Calculated properties

Task: estimate the DFT (r2SCAN) result for the (001) surface of tetragonal BaPd₄Sb₄ in I4/m.
Answer: work function 4.2 eV

Q: What does DFT (r2SCAN) give for the (111) surface of cubic Zr₆Al₂N in Fm-3m?
A: The work function is 4.0 eV.

Task: estimate the DFT (r2SCAN) result for the (30-32) surface of hexagonal Zr₃BeB₅ in P-62m.
Answer: work function 3.8 eV

Task: estimate the DFT (r2SCAN) result for the (112) surface of Nb4WSi3 in I4/mcm.
Answer: work function 3.9 eV

Q: What does DFT (r2SCAN) give for the (310) surface of tetragonal ordered Mg₀.₂Cd₀.₈Cu in P4/m?
A: The work function is 4.4 eV.

Task: estimate the r2SCAN+rVV10 result for the (11-21) surface of trigonal Sc₂Zr₃Te₆ in P-31m.
Answer: work function 3.4 eV

Task: estimate the DFT (r2SCAN) result for the (001) surface of orthorhombic Nd₃GeS₂ in Immm.
Answer: work function 2.3 eV

Task: estimate the DFT (r2SCAN) result for the (102) surface of LaAlO in P4/nmm.
Answer: work function 2.7 eV

Q: What does DFT (r2SCAN) give for the (210) surface of Ta3Nb in Pm-3n?
A: The work function is 4.0 eV.

Q: What does DFT (r2SCAN) give for the (11-21) surface of hexagonal TaMoAs₂ in P-6m2?
A: The work function is 4.5 eV.

Task: estimate the DFT (r2SCAN) result for the (10-13) surface of Th4OsCSb2 in P-3m1.
Answer: work function 3.7 eV

Task: estimate the DFT (LDA) result for the (103) surface of orthorhombic ordered SnSb₀.₅As₁.₅ in Immm.
Answer: work function 4.4 eV

Q: What does DFT (r2SCAN) give for the (110) surface of Ra2Pb in Fm-3m?
A: The work function is 2.3 eV.

Q: What does DFT (r2SCAN) give for the (104) surface of Ir4Ga3Al in P4/mmm?
A: The work function is 5.1 eV.

Task: estimate the DFT (r2SCAN) result for the (103) surface of tetragonal Mo2B in I4/mcm.
Answer: work function 4.4 eV

Task: estimate the DFT (r2SCAN) result for the (111) surface of tetragonal CaLaPt in P4/mmm.
Answer: work function 2.9 eV

Task: estimate the DFT (r2SCAN) result for the (100) surface of cubic ScCuGe in F-43m.
Answer: work function 3.7 eV

Q: What does DFT (r2SCAN) give for the (010) surface of ErWB4 in Cmmm?
A: The work function is 3.6 eV.

Q: What does r2SCAN+rVV10 give for the (01-12) surface of rhombohedral Ag₂MgGeTe₄ in R-3m?
A: The work function is 5.3 eV.

Q: What does DFT (r2SCAN) give for the (131) surface of Nb6IrSi in Pmna?
A: The work function is 3.9 eV.

Task: estimate the r2SCAN+rVV10 result for the (0001) surface of rhombohedral Pt₅Te₆ in R-3m.
Answer: work function 4.8 eV

Q: What does DFT (r2SCAN) give for the (0001) surface of trigonal Li₅Al₄ in P-3m1?
A: The work function is 2.7 eV.

Q: What does DFT (PBEsol) give for the (111) surface of tetragonal Tc₅Si₃ in I4/mcm?
A: The work function is 4.7 eV.

Q: What does DFT (r2SCAN) give for the (10-12) surface of hexagonal TiBeB in P6₃/mmc?
A: The work function is 4.4 eV.